Relaxed structures from a DFT study of these cases:
- a 2-atom Re cluster on bare RuAl(110)
- a single Re adatom on bare RuAl(110)
- a 3-atom Re cluster on bare RuAl(110)
- a 4-atom Re cluster on bare RuAl(110)
- a 5-atom Re cluster on bare RuAl(110)
- a 6-atom Re cluster on bare RuAl(110)

They can include metastable forms and reference structures, such as a clean host or a free molecule. Learned potentials proposed many of the starting structures, and made any amorphous part.

A slab (Al32Re3Ru32, net moment 5.8 μB), relaxed in r2SCAN+rVV10 with the first 32 atoms held:
67
Lattice="11.9071 0 0 -5.9535 8.4196 0 0 0 24.8" pbc="T T F"
Al 1.488 0 2
Al 4.465 0 2
Al 7.442 0 2
Al 10.419 0 2
Ru 0 2.105 2
Ru 2.977 2.105 2
Ru 5.954 2.105 2
Ru 8.93 2.105 2
Al -1.488 4.21 2
Al 1.488 4.21 2
Al 4.465 4.21 2
Al 7.442 4.21 2
Ru -2.977 6.315 2
Ru 0 6.315 2
Ru 2.977 6.315 2
Ru 5.954 6.315 2
Ru 0 0 4.105
Ru 2.977 0 4.105
Ru 5.954 0 4.105
Ru 8.93 0 4.105
Al -1.488 2.105 4.105
Al 1.488 2.105 4.105
Al 4.465 2.105 4.105
Al 7.442 2.105 4.105
Ru -2.977 4.21 4.105
Ru 0 4.21 4.105
Ru 2.977 4.21 4.105
Ru 5.954 4.21 4.105
Al -4.465 6.315 4.105
Al -1.488 6.315 4.105
Al 1.488 6.315 4.105
Al 4.465 6.315 4.105
Al 7.446 0.005 6.212
Ru -0.013 2.105 6.203
Ru 2.973 2.105 6.24
Ru 5.968 2.105 6.175
Ru 8.933 2.105 6.181
Al -1.522 4.223 6.158
Al 1.49 4.216 6.174
Al 4.5 4.211 6.163
Al 7.446 4.205 6.213
Ru -2.983 6.331 6.222
Ru 0.013 6.312 6.218
Ru 2.97 6.298 6.222
Ru 5.966 6.318 6.219
Al -4.464 8.414 6.174
Al -1.454 8.418 6.164
Al 4.432 8.406 6.158
Al 1.38 2.104 8.219
Al 4.508 2.104 8.236
Ru 5.936 0.019 8.306
Ru 8.96 0.033 8.296
Al -1.485 2.104 8.301
Al 7.446 2.106 8.291
Ru -2.945 4.176 8.296
Ru -0.035 4.246 8.326
Ru 5.934 4.191 8.306
Al 7.449 6.225 8.328
Al -1.488 6.323 8.301
Al 4.465 6.309 8.301
Al 1.495 6.402 8.327
Ru 5.919 8.383 8.326
Ru 2.984 4.252 8.379
Ru -2.971 8.377 8.379
Re 1.473 0.203 10.144
Re 1.476 4.004 10.142
Re 2.853 2.102 10.335

A slab (Al32Re3Ru32, net moment 1 μB), relaxed in RPBE with the first 32 atoms held:
67
Lattice="11.9071 0 0 -5.9535 8.4196 0 0 0 24.8" pbc="T T F"
Al 1.488 0 2
Al 4.465 0 2
Al 7.442 0 2
Al 10.419 0 2
Ru 0 2.105 2
Ru 2.977 2.105 2
Ru 5.954 2.105 2
Ru 8.93 2.105 2
Al -1.488 4.21 2
Al 1.488 4.21 2
Al 4.465 4.21 2
Al 7.442 4.21 2
Ru -2.977 6.315 2
Ru 0 6.315 2
Ru 2.977 6.315 2
Ru 5.954 6.315 2
Ru 0 0 4.105
Ru 2.977 0 4.105
Ru 5.954 0 4.105
Ru 8.93 0 4.105
Al -1.488 2.105 4.105
Al 1.488 2.105 4.105
Al 4.465 2.105 4.105
Al 7.442 2.105 4.105
Ru -2.977 4.21 4.105
Ru 0 4.21 4.105
Ru 2.977 4.21 4.105
Ru 5.954 4.21 4.105
Al -4.465 6.315 4.105
Al -1.488 6.315 4.105
Al 1.488 6.315 4.105
Al 4.465 6.315 4.105
Al 4.493 0 6.219
Ru 5.968 2.105 6.222
Ru 8.933 2.105 6.225
Al -1.515 4.222 6.212
Al 1.489 4.213 6.233
Al 4.493 4.21 6.219
Al -4.465 8.416 6.233
Al 4.439 8.408 6.213
Al 7.445 0.002 6.261
Ru -0.01 2.105 6.255
Ru 2.973 2.105 6.288
Al 7.445 4.208 6.261
Ru -2.982 6.335 6.271
Ru 0.011 6.31 6.266
Ru 2.971 6.295 6.272
Ru 5.964 6.32 6.266
Al 1.397 2.105 8.332
Al 4.5 2.104 8.342
Ru 5.934 0.016 8.396
Ru 8.957 0.031 8.381
Al -1.486 2.104 8.414
Al 7.446 2.106 8.406
Ru -2.949 4.18 8.381
Ru -0.025 4.238 8.442
Ru 5.933 4.194 8.395
Al 7.445 6.23 8.44
Al -1.486 6.317 8.413
Al 4.468 6.315 8.413
Al 1.492 6.398 8.44
Ru 5.929 8.392 8.442
Ru 2.983 4.256 8.502
Ru -2.972 8.373 8.502
Re 1.465 0.191 10.317
Re 1.468 4.016 10.316
Re 2.848 2.103 10.492

A slab (Al32Re3Ru32, net moment 1.1 μB), relaxed in r2SCAN+rVV10 with the first 32 atoms held:
67
Lattice="11.9071 0 0 -5.9535 8.4196 0 0 0 24.8" pbc="T T F"
Al 1.488 0 2
Al 4.465 0 2
Al 7.442 0 2
Al 10.419 0 2
Ru 0 2.105 2
Ru 2.977 2.105 2
Ru 5.954 2.105 2
Ru 8.93 2.105 2
Al -1.488 4.21 2
Al 1.488 4.21 2
Al 4.465 4.21 2
Al 7.442 4.21 2
Ru -2.977 6.315 2
Ru 0 6.315 2
Ru 2.977 6.315 2
Ru 5.954 6.315 2
Ru 0 0 4.105
Ru 2.977 0 4.105
Ru 5.954 0 4.105
Ru 8.93 0 4.105
Al -1.488 2.105 4.105
Al 1.488 2.105 4.105
Al 4.465 2.105 4.105
Al 7.442 2.105 4.105
Ru -2.977 4.21 4.105
Ru 0 4.21 4.105
Ru 2.977 4.21 4.105
Ru 5.954 4.21 4.105
Al -4.465 6.315 4.105
Al -1.488 6.315 4.105
Al 1.488 6.315 4.105
Al 4.465 6.315 4.105
Al 1.488 0.003 6.193
Ru 0.01 2.105 6.199
Ru 2.967 2.105 6.199
Ru 5.908 2.105 6.191
Ru 8.976 2.105 6.191
Al -1.456 4.227 6.163
Al 1.488 4.207 6.193
Al 4.433 4.227 6.162
Al 7.442 4.212 6.188
Ru -2.991 6.311 6.226
Ru 0.014 6.319 6.226
Ru 2.962 6.318 6.226
Ru 5.968 6.311 6.226
Al -1.52 8.403 6.163
Al 1.489 8.418 6.188
Al 4.497 8.402 6.163
Al 7.443 2.105 8.016
Ru 0.01 0.017 8.297
Ru 2.967 0.017 8.297
Al -1.476 2.106 8.332
Al 1.489 2.105 8.307
Al 4.453 2.104 8.333
Ru -2.92 4.216 8.348
Ru 0.011 4.193 8.298
Ru 2.968 4.193 8.297
Ru 5.896 4.216 8.347
Al -1.488 6.314 8.331
Al 4.465 6.315 8.33
Ru -0.057 8.413 8.347
Ru 3.034 8.414 8.348
Al 1.489 6.319 8.366
Al 7.442 6.31 8.365
Re 7.44 0.697 10.056
Re 7.44 3.513 10.056
Re 7.416 2.105 11.896

A slab (Al32Re3Ru32, net moment 0.7 μB), relaxed in RPBE with the first 32 atoms held:
67
Lattice="11.9071 0 0 -5.9535 8.4196 0 0 0 24.8" pbc="T T F"
Al 1.488 0 2
Al 4.465 0 2
Al 7.442 0 2
Al 10.419 0 2
Ru 0 2.105 2
Ru 2.977 2.105 2
Ru 5.954 2.105 2
Ru 8.93 2.105 2
Al -1.488 4.21 2
Al 1.488 4.21 2
Al 4.465 4.21 2
Al 7.442 4.21 2
Ru -2.977 6.315 2
Ru 0 6.315 2
Ru 2.977 6.315 2
Ru 5.954 6.315 2
Ru 0 0 4.105
Ru 2.977 0 4.105
Ru 5.954 0 4.105
Ru 8.93 0 4.105
Al -1.488 2.105 4.105
Al 1.488 2.105 4.105
Al 4.465 2.105 4.105
Al 7.442 2.105 4.105
Ru -2.977 4.21 4.105
Ru 0 4.21 4.105
Ru 2.977 4.21 4.105
Ru 5.954 4.21 4.105
Al -4.465 6.315 4.105
Al -1.488 6.315 4.105
Al 1.488 6.315 4.105
Al 4.465 6.315 4.105
Al 1.488 0.002 6.247
Al 7.442 0.002 6.245
Ru 0.008 2.105 6.241
Ru 2.969 2.105 6.241
Ru 5.91 2.105 6.245
Ru 8.974 2.105 6.244
Al -1.459 4.226 6.219
Al 1.488 4.208 6.248
Al 4.436 4.226 6.218
Al 7.442 4.208 6.245
Al -1.518 8.403 6.219
Al 4.495 8.403 6.219
Ru -2.991 6.306 6.273
Ru 0.014 6.324 6.273
Ru 2.963 6.323 6.273
Ru 5.968 6.306 6.273
Al 7.442 2.105 8.131
Ru 0.009 0.012 8.389
Ru 2.968 0.011 8.388
Al -1.468 2.106 8.447
Al 1.489 2.105 8.416
Al 4.445 2.104 8.447
Ru 0.01 4.199 8.389
Ru 2.969 4.199 8.388
Al -1.488 6.314 8.444
Al 4.465 6.316 8.444
Ru -2.922 4.215 8.461
Ru 5.898 4.215 8.462
Al 1.49 6.318 8.481
Al 7.441 6.311 8.481
Ru -0.055 8.414 8.462
Ru 3.032 8.415 8.461
Re 7.441 0.696 10.217
Re 7.44 3.515 10.217
Re 7.413 2.105 12.085

A slab (Al32Re4Ru32), relaxed in PBEsol with the first 32 atoms held:
68
Lattice="11.9071 0 0 -5.9535 8.4196 0 0 0 24.8" pbc="T T F"
Al 1.488 0 2
Al 4.465 0 2
Al 7.442 0 2
Al 10.419 0 2
Ru 0 2.105 2
Ru 2.977 2.105 2
Ru 5.954 2.105 2
Ru 8.93 2.105 2
Al -1.488 4.21 2
Al 1.488 4.21 2
Al 4.465 4.21 2
Al 7.442 4.21 2
Ru -2.977 6.315 2
Ru 0 6.315 2
Ru 2.977 6.315 2
Ru 5.954 6.315 2
Ru 0 0 4.105
Ru 2.977 0 4.105
Ru 5.954 0 4.105
Ru 8.93 0 4.105
Al -1.488 2.105 4.105
Al 1.488 2.105 4.105
Al 4.465 2.105 4.105
Al 7.442 2.105 4.105
Ru -2.977 4.21 4.105
Ru 0 4.21 4.105
Ru 2.977 4.21 4.105
Ru 5.954 4.21 4.105
Al -4.465 6.315 4.105
Al -1.488 6.315 4.105
Al 1.488 6.315 4.105
Al 4.465 6.315 4.105
Al 1.538 0.01 6.147
Al 4.417 0.009 6.146
Al 1.439 8.413 6.129
Al 4.515 8.414 6.129
Ru 0.009 2.112 6.238
Ru 2.978 2.122 6.206
Ru 5.944 2.112 6.235
Al -1.508 4.186 6.185
Al 1.494 4.223 6.205
Al 4.459 4.224 6.203
Al 7.462 4.186 6.182
Ru -2.977 6.298 6.177
Ru -0.04 6.312 6.187
Ru 2.977 6.35 6.25
Ru 5.994 6.311 6.186
Ru 8.93 2.043 6.259
Al 1.282 6.268 8.24
Al 4.676 6.269 8.244
Ru 0.128 0.029 8.274
Ru 2.979 0.022 8.281
Ru 5.826 0.028 8.273
Ru -0.041 4.167 8.271
Ru 5.995 4.164 8.268
Ru 8.926 4.214 8.279
Al -4.415 6.302 8.319
Al -1.541 6.299 8.321
Ru 2.977 8.401 8.274
Al -1.484 2.119 8.38
Al 7.435 2.116 8.382
Al 1.55 2.174 8.374
Al 4.404 2.172 8.376
Ru 2.98 4.367 8.442
Re 1.419 8.231 10.097
Re 4.533 8.233 10.098
Re 2.975 6.176 10.175
Re 2.977 7.909 11.851

A slab (Al32Re4Ru32), relaxed in PBEsol with the first 32 atoms held:
68
Lattice="11.9071 0 0 -5.9535 8.4196 0 0 0 24.8" pbc="T T F"
Al 1.488 0 2
Al 4.465 0 2
Al 7.442 0 2
Al 10.419 0 2
Ru 0 2.105 2
Ru 2.977 2.105 2
Ru 5.954 2.105 2
Ru 8.93 2.105 2
Al -1.488 4.21 2
Al 1.488 4.21 2
Al 4.465 4.21 2
Al 7.442 4.21 2
Ru -2.977 6.315 2
Ru 0 6.315 2
Ru 2.977 6.315 2
Ru 5.954 6.315 2
Ru 0 0 4.105
Ru 2.977 0 4.105
Ru 5.954 0 4.105
Ru 8.93 0 4.105
Al -1.488 2.105 4.105
Al 1.488 2.105 4.105
Al 4.465 2.105 4.105
Al 7.442 2.105 4.105
Ru -2.977 4.21 4.105
Ru 0 4.21 4.105
Ru 2.977 4.21 4.105
Ru 5.954 4.21 4.105
Al -4.465 6.315 4.105
Al -1.488 6.315 4.105
Al 1.488 6.315 4.105
Al 4.465 6.315 4.105
Ru 0 6.315 6.123
Al 1.476 0.014 6.21
Al 4.424 0.016 6.175
Al 7.484 0.016 6.175
Al 10.431 0.014 6.21
Ru 0 2.126 6.232
Ru 2.977 2.105 6.228
Ru 5.954 2.084 6.232
Ru 8.93 2.105 6.228
Al -1.531 4.194 6.175
Al 1.53 4.194 6.175
Al 4.478 4.196 6.21
Al 7.43 4.196 6.21
Ru -3.029 6.315 6.158
Ru 3.029 6.315 6.158
Ru 5.954 6.315 6.202
Al -1.532 6.315 8.011
Al 1.532 6.315 8.011
Ru 5.954 0.026 8.265
Ru 0 4.184 8.264
Ru 5.953 4.246 8.293
Al -4.442 6.314 8.346
Al 4.442 6.316 8.346
Ru 5.954 8.383 8.293
Ru 3.027 0.005 8.423
Ru 8.879 0.004 8.424
Al 1.494 2.061 8.358
Al 4.46 2.149 8.358
Al 10.413 2.06 8.358
Al 7.447 2.15 8.358
Ru -2.926 4.206 8.424
Ru 2.927 4.205 8.423
Re -1.226 5.124 10.206
Re 1.227 5.121 10.205
Re -1.227 7.509 10.205
Re 1.225 7.505 10.206

A slab (Al32Re4Ru32), relaxed in PBEsol with the first 32 atoms held:
68
Lattice="11.9071 0 0 -5.9535 8.4196 0 0 0 24.8" pbc="T T F"
Al 1.488 0 2
Al 4.465 0 2
Al 7.442 0 2
Al 10.419 0 2
Ru 0 2.105 2
Ru 2.977 2.105 2
Ru 5.954 2.105 2
Ru 8.93 2.105 2
Al -1.488 4.21 2
Al 1.488 4.21 2
Al 4.465 4.21 2
Al 7.442 4.21 2
Ru -2.977 6.315 2
Ru 0 6.315 2
Ru 2.977 6.315 2
Ru 5.954 6.315 2
Ru 0 0 4.105
Ru 2.977 0 4.105
Ru 5.954 0 4.105
Ru 8.93 0 4.105
Al -1.488 2.105 4.105
Al 1.488 2.105 4.105
Al 4.465 2.105 4.105
Al 7.442 2.105 4.105
Ru -2.977 4.21 4.105
Ru 0 4.21 4.105
Ru 2.977 4.21 4.105
Ru 5.954 4.21 4.105
Al -4.465 6.315 4.105
Al -1.488 6.315 4.105
Al 1.488 6.315 4.105
Al 4.465 6.315 4.105
Al 7.391 0.005 6.125
Al 10.469 0.005 6.125
Al -4.417 8.408 6.146
Al -1.536 8.408 6.146
Ru 0.04 2.107 6.186
Ru 2.977 2.119 6.174
Ru 5.913 2.107 6.186
Al -1.494 4.197 6.201
Al 1.511 4.231 6.184
Al 4.443 4.23 6.183
Al 7.447 4.197 6.201
Ru -2.977 6.299 6.209
Ru -0.008 6.305 6.239
Ru 5.961 6.306 6.239
Ru 8.93 2.072 6.25
Ru 2.977 6.377 6.26
Al -1.282 2.16 8.24
Al 7.235 2.16 8.241
Ru 8.931 0.025 8.271
Al 1.539 2.12 8.314
Al 4.415 2.119 8.314
Ru 2.977 4.205 8.284
Ru 0.042 4.26 8.268
Ru 5.91 4.259 8.268
Ru -5.831 8.395 8.271
Ru -2.977 8.399 8.283
Ru -0.122 8.394 8.271
Ru 8.93 4.057 8.442
Al -4.409 6.252 8.373
Al -1.546 6.253 8.373
Al 1.487 6.303 8.382
Al 4.467 6.304 8.382
Re 7.376 0.199 10.092
Re 10.485 0.198 10.092
Re 8.931 2.259 10.179
Re 8.931 0.532 11.85

A slab (Al32Re4Ru32, net moment 3.8 μB), relaxed in r2SCAN+rVV10 with the first 32 atoms held:
68
Lattice="11.9071 0 0 -5.9535 8.4196 0 0 0 24.8" pbc="T T F"
Al 1.488 0 2
Al 4.465 0 2
Al 7.442 0 2
Al 10.419 0 2
Ru 0 2.105 2
Ru 2.977 2.105 2
Ru 5.954 2.105 2
Ru 8.93 2.105 2
Al -1.488 4.21 2
Al 1.488 4.21 2
Al 4.465 4.21 2
Al 7.442 4.21 2
Ru -2.977 6.315 2
Ru 0 6.315 2
Ru 2.977 6.315 2
Ru 5.954 6.315 2
Ru 0 0 4.105
Ru 2.977 0 4.105
Ru 5.954 0 4.105
Ru 8.93 0 4.105
Al -1.488 2.105 4.105
Al 1.488 2.105 4.105
Al 4.465 2.105 4.105
Al 7.442 2.105 4.105
Ru -2.977 4.21 4.105
Ru 0 4.21 4.105
Ru 2.977 4.21 4.105
Ru 5.954 4.21 4.105
Al -4.465 6.315 4.105
Al -1.488 6.315 4.105
Al 1.488 6.315 4.105
Al 4.465 6.315 4.105
Ru 0 6.315 6.139
Al 1.471 0.011 6.21
Al 4.425 0.016 6.177
Al 7.482 0.016 6.178
Al 10.436 0.011 6.21
Ru 0 2.122 6.23
Ru 2.977 2.105 6.231
Ru 5.954 2.088 6.23
Ru 8.93 2.105 6.231
Al -1.529 4.194 6.177
Al 1.529 4.194 6.177
Al 4.482 4.199 6.21
Al 7.425 4.199 6.21
Ru -3.023 6.315 6.168
Ru 3.023 6.315 6.168
Ru 5.954 6.315 6.2
Al -1.536 6.315 8.024
Al 1.536 6.315 8.024
Ru 5.954 0.015 8.28
Al 1.492 2.067 8.332
Al 4.462 2.142 8.332
Al 7.445 2.143 8.332
Al 10.415 2.067 8.332
Ru 0 4.195 8.28
Ru 5.953 4.241 8.318
Al -4.452 6.314 8.316
Al 4.452 6.315 8.316
Ru 5.954 8.388 8.318
Ru 3.02 0.003 8.441
Ru 8.887 0.003 8.441
Ru -2.934 4.207 8.441
Ru 2.934 4.207 8.441
Re -1.222 5.123 10.228
Re 1.223 5.122 10.227
Re -1.222 7.507 10.227
Re 1.222 7.506 10.228

A slab (Al32Re4Ru32), relaxed in RPBE with the first 32 atoms held:
68
Lattice="11.9071 0 0 -5.9535 8.4196 0 0 0 24.8" pbc="T T F"
Al 1.488 0 2
Al 4.465 0 2
Al 7.442 0 2
Al 10.419 0 2
Ru 0 2.105 2
Ru 2.977 2.105 2
Ru 5.954 2.105 2
Ru 8.93 2.105 2
Al -1.488 4.21 2
Al 1.488 4.21 2
Al 4.465 4.21 2
Al 7.442 4.21 2
Ru -2.977 6.315 2
Ru 0 6.315 2
Ru 2.977 6.315 2
Ru 5.954 6.315 2
Ru 0 0 4.105
Ru 2.977 0 4.105
Ru 5.954 0 4.105
Ru 8.93 0 4.105
Al -1.488 2.105 4.105
Al 1.488 2.105 4.105
Al 4.465 2.105 4.105
Al 7.442 2.105 4.105
Ru -2.977 4.21 4.105
Ru 0 4.21 4.105
Ru 2.977 4.21 4.105
Ru 5.954 4.21 4.105
Al -4.465 6.315 4.105
Al -1.488 6.315 4.105
Al 1.488 6.315 4.105
Al 4.465 6.315 4.105
Al 4.43 0.009 6.238
Al 7.477 0.009 6.238
Al -1.524 4.201 6.238
Al 1.524 4.201 6.238
Ru -3.022 6.315 6.217
Ru 0 6.315 6.187
Ru 3.022 6.315 6.218
Al 1.473 0.013 6.262
Al 10.434 0.014 6.262
Ru 0 2.13 6.277
Ru 2.977 2.105 6.278
Ru 5.954 2.08 6.276
Ru 8.93 2.105 6.277
Al 4.481 4.196 6.262
Al 7.426 4.196 6.262
Ru 5.954 6.315 6.254
Al -1.532 6.315 8.137
Al 1.532 6.315 8.137
Ru 5.954 0.014 8.397
Al 1.488 2.073 8.446
Al 4.466 2.136 8.446
Al 7.442 2.136 8.446
Al 10.419 2.074 8.446
Ru 0 4.196 8.397
Ru 5.954 4.239 8.404
Al -4.45 6.315 8.443
Al 4.45 6.315 8.443
Ru 5.953 8.39 8.404
Ru 3.01 0.008 8.549
Ru 8.897 0.008 8.549
Ru -2.944 4.202 8.549
Ru 2.943 4.202 8.549
Re -1.233 5.117 10.392
Re 1.234 5.116 10.391
Re -1.233 7.513 10.392
Re 1.234 7.513 10.392

A slab (Al32Re4Ru32, net moment 2.9 μB), relaxed in r2SCAN+rVV10 with the first 32 atoms held:
68
Lattice="11.9071 0 0 -5.9535 8.4196 0 0 0 24.8" pbc="T T F"
Al 1.488 0 2
Al 4.465 0 2
Al 7.442 0 2
Al 10.419 0 2
Ru 0 2.105 2
Ru 2.977 2.105 2
Ru 5.954 2.105 2
Ru 8.93 2.105 2
Al -1.488 4.21 2
Al 1.488 4.21 2
Al 4.465 4.21 2
Al 7.442 4.21 2
Ru -2.977 6.315 2
Ru 0 6.315 2
Ru 2.977 6.315 2
Ru 5.954 6.315 2
Ru 0 0 4.105
Ru 2.977 0 4.105
Ru 5.954 0 4.105
Ru 8.93 0 4.105
Al -1.488 2.105 4.105
Al 1.488 2.105 4.105
Al 4.465 2.105 4.105
Al 7.442 2.105 4.105
Ru -2.977 4.21 4.105
Ru 0 4.21 4.105
Ru 2.977 4.21 4.105
Ru 5.954 4.21 4.105
Al -4.465 6.315 4.105
Al -1.488 6.315 4.105
Al 1.488 6.315 4.105
Al 4.465 6.315 4.105
Al 7.394 0.003 6.123
Al 10.467 0.003 6.123
Ru 0.034 2.106 6.193
Ru 2.977 2.115 6.18
Ru 5.92 2.106 6.193
Al -1.486 4.2 6.2
Al 1.508 4.222 6.19
Al 4.446 4.222 6.189
Al 7.439 4.2 6.2
Ru -2.977 6.299 6.211
Ru -0.001 6.304 6.241
Ru 5.955 6.304 6.241
Al -4.417 8.407 6.156
Al -1.536 8.407 6.156
Ru 8.93 2.074 6.253
Ru 2.977 6.359 6.251
Al -1.297 2.167 8.237
Al 7.25 2.167 8.237
Ru 8.93 0.031 8.277
Al 1.53 2.116 8.296
Al 4.423 2.115 8.296
Ru 2.977 4.202 8.309
Ru 0.041 4.262 8.3
Ru 5.912 4.262 8.3
Ru -5.854 8.397 8.296
Ru -2.977 8.41 8.315
Ru -0.099 8.397 8.296
Ru 8.93 4.068 8.441
Al -4.41 6.265 8.35
Al -1.544 6.265 8.35
Al 1.496 6.305 8.357
Al 4.458 6.306 8.357
Re 7.402 0.235 10.116
Re 10.459 0.235 10.116
Re 8.93 2.336 10.223
Re 8.93 0.572 11.89

A slab (Al32Re4Ru32, net moment 0.7 μB), relaxed in RPBE with the first 32 atoms held:
68
Lattice="11.9071 0 0 -5.9535 8.4196 0 0 0 24.8" pbc="T T F"
Al 1.488 0 2
Al 4.465 0 2
Al 7.442 0 2
Al 10.419 0 2
Ru 0 2.105 2
Ru 2.977 2.105 2
Ru 5.954 2.105 2
Ru 8.93 2.105 2
Al -1.488 4.21 2
Al 1.488 4.21 2
Al 4.465 4.21 2
Al 7.442 4.21 2
Ru -2.977 6.315 2
Ru 0 6.315 2
Ru 2.977 6.315 2
Ru 5.954 6.315 2
Ru 0 0 4.105
Ru 2.977 0 4.105
Ru 5.954 0 4.105
Ru 8.93 0 4.105
Al -1.488 2.105 4.105
Al 1.488 2.105 4.105
Al 4.465 2.105 4.105
Al 7.442 2.105 4.105
Ru -2.977 4.21 4.105
Ru 0 4.21 4.105
Ru 2.977 4.21 4.105
Ru 5.954 4.21 4.105
Al -4.465 6.315 4.105
Al -1.488 6.315 4.105
Al 1.488 6.315 4.105
Al 4.465 6.315 4.105
Al 7.398 0.005 6.188
Al 10.463 0.005 6.188
Ru 0.032 2.109 6.24
Ru 2.977 2.114 6.228
Ru 5.922 2.109 6.24
Al 1.51 4.227 6.242
Al 4.443 4.227 6.242
Al -4.428 8.41 6.207
Al -1.526 8.41 6.208
Ru 8.93 2.079 6.3
Al -1.496 4.2 6.259
Al 7.449 4.2 6.259
Ru -2.977 6.302 6.257
Ru -0.006 6.305 6.286
Ru 5.96 6.305 6.285
Ru 2.977 6.367 6.3
Al -1.303 2.139 8.34
Al 7.256 2.139 8.34
Ru 8.93 0.021 8.404
Al 1.529 2.115 8.411
Al 4.425 2.115 8.411
Ru 2.977 4.203 8.4
Ru 0.034 4.254 8.384
Ru 5.92 4.254 8.384
Ru -5.849 8.386 8.409
Ru -2.977 8.404 8.4
Ru -0.104 8.386 8.41
Al -4.404 6.253 8.471
Al -1.55 6.254 8.471
Al 1.49 6.306 8.47
Al 4.463 6.306 8.47
Ru 8.93 4.053 8.579
Re 7.385 0.187 10.3
Re 10.476 0.187 10.3
Re 8.931 2.246 10.36
Re 8.93 0.479 12.094

A slab (Al32Re5Ru32), relaxed in PBEsol with the first 32 atoms held:
69
Lattice="11.9071 0 0 -5.9535 8.4196 0 0 0 24.8" pbc="T T F"
Al 1.488 0 2
Al 4.465 0 2
Al 7.442 0 2
Al 10.419 0 2
Ru 0 2.105 2
Ru 2.977 2.105 2
Ru 5.954 2.105 2
Ru 8.93 2.105 2
Al -1.488 4.21 2
Al 1.488 4.21 2
Al 4.465 4.21 2
Al 7.442 4.21 2
Ru -2.977 6.315 2
Ru 0 6.315 2
Ru 2.977 6.315 2
Ru 5.954 6.315 2
Ru 0 0 4.105
Ru 2.977 0 4.105
Ru 5.954 0 4.105
Ru 8.93 0 4.105
Al -1.488 2.105 4.105
Al 1.488 2.105 4.105
Al 4.465 2.105 4.105
Al 7.442 2.105 4.105
Ru -2.977 4.21 4.105
Ru 0 4.21 4.105
Ru 2.977 4.21 4.105
Ru 5.954 4.21 4.105
Al -4.465 6.315 4.105
Al -1.488 6.315 4.105
Al 1.488 6.315 4.105
Al 4.465 6.315 4.105
Al 1.433 4.208 6.138
Al 4.52 4.21 6.148
Al 4.489 8.401 6.145
Al 1.51 0.012 6.236
Al 4.417 0.022 6.186
Ru -0.028 2.101 6.186
Ru 2.976 2.144 6.201
Ru 6.005 2.093 6.223
Ru 8.923 2.066 6.225
Al -1.537 4.204 6.17
Al 7.489 4.214 6.166
Ru -2.977 6.331 6.203
Ru -0.036 6.325 6.212
Ru 2.978 6.287 6.236
Ru 5.983 6.313 6.213
Al 1.503 8.392 6.182
Al 1.366 2.062 8.234
Al 4.595 2.129 8.227
Ru 2.963 4.168 8.244
Al 1.359 6.213 8.241
Al 10.356 2.106 8.341
Ru -2.995 4.252 8.299
Al 4.555 6.272 8.295
Ru -0.005 8.397 8.331
Ru 5.892 8.418 8.277
Al 7.502 2.119 8.39
Ru -0.093 4.158 8.351
Ru 6.053 4.223 8.362
Al -1.539 6.341 8.351
Al -4.416 6.414 8.355
Ru 3.032 8.37 8.384
Ru 3.021 0.165 8.454
Re 1.533 8.1 10.116
Re 2.997 2.271 10.226
Re 4.489 4.139 10.242
Re 1.444 4.06 10.254
Re 2.862 6.003 10.286

A slab (Al32Re5Ru32), relaxed in PBEsol with the first 32 atoms held:
69
Lattice="11.9071 0 0 -5.9535 8.4196 0 0 0 24.8" pbc="T T F"
Al 1.488 0 2
Al 4.465 0 2
Al 7.442 0 2
Al 10.419 0 2
Ru 0 2.105 2
Ru 2.977 2.105 2
Ru 5.954 2.105 2
Ru 8.93 2.105 2
Al -1.488 4.21 2
Al 1.488 4.21 2
Al 4.465 4.21 2
Al 7.442 4.21 2
Ru -2.977 6.315 2
Ru 0 6.315 2
Ru 2.977 6.315 2
Ru 5.954 6.315 2
Ru 0 0 4.105
Ru 2.977 0 4.105
Ru 5.954 0 4.105
Ru 8.93 0 4.105
Al -1.488 2.105 4.105
Al 1.488 2.105 4.105
Al 4.465 2.105 4.105
Al 7.442 2.105 4.105
Ru -2.977 4.21 4.105
Ru 0 4.21 4.105
Ru 2.977 4.21 4.105
Ru 5.954 4.21 4.105
Al -4.465 6.315 4.105
Al -1.488 6.315 4.105
Al 1.488 6.315 4.105
Al 4.465 6.315 4.105
Al 4.525 0.001 6.125
Al 7.382 0.001 6.126
Al 1.546 0 6.15
Al 10.362 0.001 6.15
Ru 0 2.052 6.229
Ru 3.027 2.113 6.193
Ru 5.954 2.133 6.19
Ru 8.88 2.114 6.194
Al -1.459 4.174 6.238
Al 1.46 4.174 6.238
Al 4.494 4.246 6.238
Al 7.413 4.246 6.238
Ru -2.926 6.307 6.194
Ru 0 6.287 6.19
Ru 2.927 6.307 6.194
Ru 5.953 6.369 6.229
Al 1.671 2.075 8.231
Al 10.236 2.076 8.231
Al -4.282 6.343 8.232
Al 4.282 6.343 8.232
Ru 0 -0.001 8.312
Ru 3.225 0 8.291
Ru 5.953 0 8.285
Ru 8.683 -0.001 8.291
Ru -2.977 4.209 8.3
Ru 2.976 4.209 8.301
Al 4.562 2.221 8.352
Al 7.345 2.221 8.353
Al -1.392 6.197 8.354
Al 1.392 6.198 8.353
Ru 0.001 3.956 8.543
Ru 5.953 4.463 8.542
Re 1.737 0 10.173
Re 10.17 0.001 10.173
Re 0 1.823 10.165
Re 5.954 6.596 10.165
Re 0 0 11.865
